HSE06 ΔSCF on r²SCAN geometries run on a-In–Ga–Zn–O with cation ratio In:Ga:Zn = 1:1:4, In atom (with a share of the trapped electrons; neighbours O at 2.06, 2.09 and 2.13 Å; nearest metal Zn at 2.76 Å; 1.78 Å from the defect) at an O vacancy (charge 0; the missing O was bonded to 1 In and 2 Zn; nearest metals Zn at 1.6 Å, Zn at 1.7 Å, In at 1.8 Å, Zn at 2.8 Å and In at 3.0 Å) (remark: not checked against measurements; a learned potential made the glass) finished: core-electron binding energy shift ΔCEBE of In 3d from the In mean in the defect-free film = -0.54 eV
r²SCAN ΔSCF run on amorphous In-Ga-Zn oxide (In:Ga:Zn = 3:2:1), In atom (neighbours O at 2.08, 2.13, 2.22, 2.26, 2.27 and 2.58 Å; nearest metal In at 3.17 Å; 2.59 Å from the defect) at interstitial H (charge +1; as a hydroxyl; nearest metals Ga at 2.4 Å, Zn at 2.4 Å, Zn at 2.6 Å, In at 2.6 Å and In at 2.7 Å) (remark: not checked against measurements; a learned potential made the glass; without the cell's charged background, about 0.2 eV higher per unit of positive charge) finished: core-electron binding energy shift ΔCEBE of In 3d from the In mean in the defect-free film = 0.27 eV
HSE06 ΔSCF on r²SCAN geometries run on amorphous In-Ga-Zn oxide (In:Ga:Zn = 1:3:6), In atom (neighbours O at 2.10, 2.11, 2.15 and 2.19 Å; H at 1.90 Å; nearest metal Zn at 3.22 Å; 1.9 Å from the defect) at an O vacancy holding two H (charge +2; as one H on metal and a hydroxyl; the missing O was bonded to 3 In and 1 Zn; nearest metals In at 2.2 Å, In at 2.4 Å, Zn at 2.5 Å, In at 3.1 Å and In at 3.2 Å) (remark: not checked against measurements; a learned potential made the glass; without the cell's charged background, about 0.2 eV higher per unit of positive charge) finished: core-electron binding energy shift ΔCEBE of In 3d from the In mean in the defect-free film = 0.40 eV
LAK ΔSCF on r²SCAN geometries run on a-In–Ga–Zn–O with cation ratio In:Ga:Zn = 5:1:6, In atom (with a share of the trapped electrons; neighbours O at 2.15, 2.17, 2.24 and 2.49 Å; nearest metal Zn at 2.72 Å; 3.1 Å from the defect) at interstitial H (charge -1; as a hydroxyl; nearest metals Zn at 2.4 Å, Zn at 2.4 Å, In at 2.6 Å, In at 2.7 Å and Ga at 3.1 Å) (remark: not checked against measurements; a learned potential made the glass; it may ionize in a larger cell; metals trap two of the electrons, and in HSE06 such forms are almost never as stable as charge +1; without the cell's charged background, about 0.2 eV higher per unit of positive charge) finished: core-electron binding energy shift ΔCEBE of In 3d from the In mean in the defect-free film = -0.58 eV
LAK ΔSCF on r²SCAN geometries run on a-In–Ga–Zn–O with cation ratio In:Ga:Zn = 2:1:3, In atom (with a share of the trapped electrons; neighbours O at 2.16, 2.17 and 2.19 Å; nearest metal Zn at 2.62 Å; 4.66 Å from the defect) at interstitial H (charge -1; as a hydroxyl; nearest metals Zn at 2.1 Å, Zn at 2.3 Å, Zn at 2.4 Å, In at 2.5 Å and In at 2.7 Å) (remark: not checked against measurements; a learned potential made the glass; the structure isn't a minimum in HSE06; metals trap two of the electrons, and in HSE06 such forms are almost never as stable as charge +1; includes a lasting rearrangement of the glass; without the cell's charged background, about 0.2 eV higher per unit of positive charge) finished: core-electron binding energy shift ΔCEBE of In 3d from the In mean in the defect-free film = -0.19 eV
PBEsol ΔSCF on HSE06 geometries run on amorphous HfO2 on amorphous InGaZn4O7, In atom (bonded to 1 H at 1.80 Å and 4 O at 2.11 to 2.17 Å; bonded to the added H; 1.8 Å into the amorphous InGaZn4O7 from the interface) at an O vacancy with added 2 H (charge +2; 1.4 Å into the amorphous InGaZn4O7 from the interface) in a stack (remark: atoms' shifts narrowly missed their lab check; one small model of the interface; includes a wider rearrangement of the stack; atoms move off their sites) finished: In 3d binding energy shift relative to the average inside the defect-free amorphous InGaZn₄O₇ = -0.19 eV, ΔE_init(In 3d) relative to the mean binding energy inside defect-free a-InGaZn₄O₇ = -0.08 eV, In 3d CLS, screening part (ref. mean line inside defect-free a-InGaZn₄O₇) = -0.11 eV
r²SCAN ΔSCF run on cubic indium(III) phosphide (F4̄3m), pair made of a P vacancy defect and a Cd-on-In substitution, charge 0, atom: In with 3 P at 2.61 to 2.67 Å and 1 In at 3.19 Å, 2.1 Å from the defect (remark: such values missed their lab check, which had only other elements; one k-point can split like atoms by about 0.3 eV) finished: E_B(In 3d) − E_B(In 3d, perfect crystal) = -0.05 eV, In 3d initial-state CLS vs. defect-free bulk = 0.12 eV, core-hole screening component of the indium 3d XPS chemical shift vs. the defect-free crystal = -0.17 eV
LAK ΔSCF on r²SCAN geometries run on amorphous In-Zn oxide (In:Zn = 5:1), In atom (neighbours O at 2.02, 2.05, 2.11, 2.22 and 2.23 Å; nearest metal In at 3.26 Å; 2.85 Å from the defect) at interstitial H (charge +1; as a hydroxyl; nearest metals In at 2.6 Å, In at 2.8 Å, In at 2.9 Å, In at 2.9 Å and In at 3.1 Å) (remark: not checked against measurements; a learned potential made the glass; without the cell's charged background, about 0.2 eV higher per unit of positive charge) finished: core-electron binding energy shift ΔCEBE of In 3d from the In mean in the defect-free film = 0.26 eV
HSE06 ΔSCF on r²SCAN geometries run on amorphous indium-zinc oxide (1:2 In:Zn), In atom (neighbours O at 2.14, 2.16, 2.20, 2.23 and 2.25 Å; H at 1.90 Å; nearest metal Zn at 3.00 Å; 1.9 Å from the defect) at an O vacancy holding one H (charge +1; as H on metal; the missing O was bonded to 2 In and 2 Zn; nearest metals Zn at 1.9 Å, In at 2.0 Å, Zn at 2.3 Å, In at 2.4 Å and Zn at 3.3 Å) (remark: not checked against measurements; a learned potential made the glass; without the cell's charged background, about 0.2 eV higher per unit of positive charge) finished: core-electron binding energy shift ΔCEBE of In 3d from the In mean in the defect-free film = -0.38 eV
HSE06 ΔSCF on r²SCAN geometries run on amorphous In-Ga-Zn oxide (In:Ga:Zn = 1:1:2), In atom (with a share of the trapped electrons; neighbours O at 2.17, 2.20 and 2.36 Å; nearest metal Zn at 2.91 Å; 2.06 Å from the defect) at an O vacancy holding one H (charge -1; as H on metal; the missing O was bonded to 2 In and 2 Zn; nearest metals Zn at 1.7 Å, Zn at 2.0 Å, In at 2.1 Å, In at 2.1 Å and In at 3.1 Å) (remark: not checked against measurements; a learned potential made the glass; it may ionize in a larger cell; metals trap two of the electrons, and in HSE06 such forms are almost never as stable as charge +1; without the cell's charged background, about 0.2 eV higher per unit of positive charge) finished: core-electron binding energy shift ΔCEBE of In 3d from the In mean in the defect-free film = -0.60 eV
r²SCAN ΔSCF run on amorphous In-Ga-Zn oxide (In:Ga:Zn = 2:1:2), nearest metal to an H on metal at an O vacancy holding two H (charge 0) (remark: not checked against measurements; a learned potential made the glass; some sites include a lasting rearrangement of the glass) finished: In 3d BE shift vs. the defect-free film's In mean (average of 7 In sites) = -0.08 eV, minimum In 3d core-level binding-energy shift over 7 In sites (relative to the In mean in the defect-free film) = -0.35 eV, highest In 3d core-level shift among 7 In sites, relative to the mean In 3d binding energy of the defect-free film = 0.14 eV, In 3d ΔBE spread (1σ over the 7 selected sites that are In) = 0.15 eV
r²SCAN ΔSCF run on amorphous indium-zinc oxide (1:1 In:Zn), In atom (with a share of the trapped electrons; neighbours O at 2.10, 2.13 and 2.24 Å; nearest metal In at 3.11 Å; 2.22 Å from the defect) at interstitial H (charge -1; as a hydroxyl; nearest metals In at 2.2 Å, Zn at 2.3 Å, Zn at 2.3 Å, Zn at 2.5 Å and Zn at 2.8 Å) (remark: not checked against measurements; a learned potential made the glass; it may ionize in a larger cell; metals trap two of the electrons, and in HSE06 such forms are almost never as stable as charge +1; without the cell's charged background, about 0.2 eV higher per unit of positive charge) finished: core-electron binding energy shift ΔCEBE of In 3d from the In mean in the defect-free film = -0.61 eV
r²SCAN ΔSCF run on a-In–Ga–Zn–O with cation ratio In:Ga:Zn = 10:1:1, In atom (neighbours O at 2.14, 2.25, 2.25, 2.41 and 2.57 Å; H at 1.75 Å; nearest metal Zn at 3.06 Å; 1.75 Å from the defect) at an O vacancy holding one H (charge -1; as H on metal; the missing O was bonded to 4 In; nearest metals In at 2.0 Å, In at 2.5 Å, In at 2.5 Å, Ga at 2.7 Å and In at 3.2 Å) (remark: not checked against measurements; a learned potential made the glass; it may ionize in a larger cell; metals trap two of the electrons, and in HSE06 such forms are almost never as stable as charge +1; includes a lasting rearrangement of the glass; without the cell's charged background, about 0.2 eV higher per unit of positive charge) finished: core-electron binding energy shift ΔCEBE of In 3d from the In mean in the defect-free film = 0.12 eV
r²SCAN ΔSCF run on amorphous indium-gallium oxide (2:1 In:Ga), In atom (neighbours O at 2.07, 2.11, 2.30, 2.30 and 2.55 Å; H at 1.76 Å; nearest metal In at 3.03 Å; 1.76 Å from the defect) at an O vacancy holding one H (charge -1; as H on metal; the missing O was bonded to 2 In and 1 Ga; nearest metals In at 1.6 Å, Ga at 1.8 Å, In at 2.2 Å, In at 3.5 Å and In at 3.5 Å) (remark: not checked against measurements; a learned potential made the glass; it may ionize in a larger cell; metals trap two of the electrons, and in HSE06 such forms are almost never as stable as charge +1; without the cell's charged background, about 0.2 eV higher per unit of positive charge) finished: core-electron binding energy shift ΔCEBE of In 3d from the In mean in the defect-free film = -0.09 eV
HSE06 ΔSCF on r²SCAN geometries run on amorphous In-Ga oxide (In:Ga = 3:1), In atom (with a share of the trapped electrons; neighbours O at 2.19, 2.24, 2.27, 2.58 and 2.64 Å; nearest metal In at 3.08 Å; 1.48 Å from the defect) at an O vacancy (charge 0; the missing O was bonded to 3 In and 1 Ga; nearest metals In at 1.5 Å, In at 2.4 Å, Ga at 2.5 Å, In at 2.6 Å and In at 2.8 Å) (remark: not checked against measurements; a learned potential made the glass; it may ionize in a larger cell; includes a lasting rearrangement of the glass) finished: core-electron binding energy shift ΔCEBE of In 3d from the In mean in the defect-free film = -0.74 eV
r²SCAN ΔSCF run on amorphous In-Zn oxide (In:Zn = 2:1), In atom (neighbours O at 2.05, 2.22, 2.22, 2.23 and 2.60 Å; H at 1.88 Å; nearest metal In at 3.18 Å; 1.88 Å from the defect) at an O vacancy holding one H (charge +1; as H on metal; the missing O was bonded to 3 In and 1 Zn; nearest metals In at 2.1 Å, In at 2.2 Å, In at 2.5 Å, Zn at 2.7 Å and In at 3.6 Å) (remark: not checked against measurements; a learned potential made the glass; includes a lasting rearrangement of the glass; without the cell's charged background, about 0.2 eV higher per unit of positive charge) finished: core-electron binding energy shift ΔCEBE of In 3d from the In mean in the defect-free film = 0.18 eV
HSE06 ΔSCF run on a-HfO₂ on a-In₂O₃, In atom (bonded to 4 O at 2.02 to 2.34 Å and 1 N at 2.17 Å; bonded to the added N; 2.2 Å into the amorphous In2O3 from the interface) at an O vacancy with 2 N in place of 2 O beside it (charge +3; spin moment 1 μB; 1.0 Å into the amorphous In2O3 from the interface) in a stack (remark: atoms' shifts narrowly missed their lab check; one small model of the interface; the mean of any spin-split line; includes a wider rearrangement of the stack; an unsure alignment; atoms move off their sites; the defect has rebonded away from its first site) finished: In 3d binding energy shift relative to the average inside the defect-free amorphous In₂O₃ = 0.23 eV
r²SCAN ΔSCF run on a-In–Ga–Zn–O with cation ratio In:Ga:Zn = 2:3:1, In atom (with a share of the trapped electrons; neighbours O at 2.10, 2.10 and 2.10 Å; nearest metal In at 2.83 Å; 2.84 Å from the defect) at interstitial H (charge -1; as a hydroxyl; nearest metals In at 2.6 Å, Ga at 2.6 Å, In at 2.7 Å, Ga at 2.8 Å and In at 2.8 Å) (remark: not checked against measurements; a learned potential made the glass; metals trap two of the electrons, and in HSE06 such forms are almost never as stable as charge +1; includes a lasting rearrangement of the glass; without the cell's charged background, about 0.2 eV higher per unit of positive charge) finished: core-electron binding energy shift ΔCEBE of In 3d from the In mean in the defect-free film = -0.41 eV
LAK ΔSCF on r²SCAN geometries run on glassy In₂O₃, In atom (with a share of the trapped electrons; neighbours O at 2.15, 2.20, 2.20, 2.27 and 2.37 Å; nearest metal In at 2.82 Å; 2.1 Å from the defect) at an O vacancy with one H 2.6 Å away (charge -1; as H on metal; the missing O was bonded to 4 In; the metals nearest to the vacant site are In at 1.8 Å, In at 2.1 Å, In at 2.3 Å, In at 3.0 Å and In at 3.9 Å) (remark: not checked against measurements; a learned potential made the glass; it may ionize in a larger cell; metals trap two of the electrons, and in HSE06 such forms are almost never as stable as charge +1; without the cell's charged background, about 0.2 eV higher per unit of positive charge) finished: core-electron binding energy shift ΔCEBE of In 3d from the In mean in the defect-free film = -0.13 eV
HSE06 ΔSCF on r²SCAN geometries run on amorphous indium-gallium oxide (1:2 In:Ga), In atom (neighbours O at 2.02, 2.07, 2.17, 2.18 and 2.24 Å; nearest metal Ga at 3.08 Å; 3.07 Å from the defect) at an O vacancy (charge +2; the missing O was bonded to 1 In and 2 Ga; nearest metals Ga at 2.4 Å, In at 2.5 Å, Ga at 2.5 Å, In at 3.1 Å and Ga at 3.6 Å) (remark: not checked against measurements; a learned potential made the glass; includes a lasting rearrangement of the glass; without the cell's charged background, about 0.2 eV higher per unit of positive charge) finished: core-electron binding energy shift ΔCEBE of In 3d from the In mean in the defect-free film = 0.04 eV
LAK ΔSCF on r²SCAN geometries run on a-In–Ga–Zn–O with cation ratio In:Ga:Zn = 1:4:1, In atom (with a share of the trapped electrons; neighbours O at 2.08, 2.17 and 2.19 Å; nearest metal Ga at 2.67 Å; 1.57 Å from the defect) at an O vacancy (charge 0; the missing O was bonded to 1 In, 1 Ga and 1 Zn; nearest metals Ga at 1.5 Å, In at 1.6 Å, Zn at 2.2 Å, Ga at 3.3 Å and Ga at 3.6 Å) (remark: not checked against measurements; a learned potential made the glass) finished: core-electron binding energy shift ΔCEBE of In 3d from the In mean in the defect-free film = 0.11 eV
HSE06 ΔSCF on r²SCAN geometries run on a-In–Ga–Zn–O with cation ratio In:Ga:Zn = 3:1:2, In atom (with a share of the trapped electrons; neighbours O at 2.10, 2.14, 2.21 and 2.22 Å; nearest metal Zn at 3.10 Å; 1.92 Å from the defect) at an O vacancy (charge 0; the missing O was bonded to 3 In; nearest metals In at 1.9 Å, In at 1.9 Å, In at 2.3 Å, Zn at 3.5 Å and Zn at 3.5 Å) (remark: not checked against measurements; a learned potential made the glass) finished: core-electron binding energy shift ΔCEBE of In 3d from the In mean in the defect-free film = -0.34 eV
HSE06 ΔSCF on r²SCAN geometries run on amorphous In-Ga oxide (In:Ga = 1:1), In atom (neighbours O at 2.07, 2.08, 2.08, 2.17 and 2.17 Å; nearest metal Ga at 3.08 Å), defect-free, quenched sample 6 (remark: not checked against measurements; a learned potential made the glass) finished: core-electron binding energy shift ΔCEBE of In 3d from the In mean in the defect-free film = 0.12 eV